| Compound | Space group | Functional | Result |
|---|---|---|---|
| Ti₂Fe₄AlSiH | Pmmm | PBEsol | density 6.59 g/cm³; energy above competing phases 35 meV/atom; states at Fermi level 0.19 per eV per atom |
| LiAgBeSiS₄ | I4̄ | r²SCAN | density 3.14 g/cm³; energy above competing phases 1 meV/atom; cohesive energy 4.03 eV/atom |
| RbGeI₂Cl | Cm | r²SCAN+rVV10 | volume 37.1 Å³ per atom |
| CsBa₃I₆ | P2₁/m | r²SCAN+rVV10 | elongation of the equilibrium shape 1.16; flatness of the equilibrium shape 1.11; share of the equilibrium shape on its main form of face 16 %; mean surface energy of the equilibrium shape 0.25 J/m²; formation energy of a 5 nm particle -1.802 eV per atom; sphericity of the equilibrium shape 0.93 |